Computed values

| Compound | Symmetry | Method | Result |
|---|---|---|---|
| K2Be(CN2)2 | I-4 | r²SCAN | mass density 1.90 g cm⁻³; cohesive energy per atom 5.04 eV/atom |
| Li3Th(CN2)3(N3) | R-3m | r²SCAN | mass density 3.39 g cm⁻³; cohesive energy per atom 5.37 eV/atom |
| YBeAl2B | I4mm | r²SCAN | E_f -0.4 eV/atom |
| 1T-ZrTe2 | - | r²SCAN | V/N 33 Å³/atom |